W_4 cluster on the clean NiAl(110) surface, most stable three-dimensional or standing geometry; r2SCAN+rVV10; shortest W-W distance within the cluster 2.45 Å; shortest distance to a surface Ni atom 2.41 Å; net Bader charge on the cluster -0.09 e; net Hirshfeld spin moment on the cluster 0.0 μB; adhesion energy against the free cluster frozen in this shape (positive if bound) 9.32 eV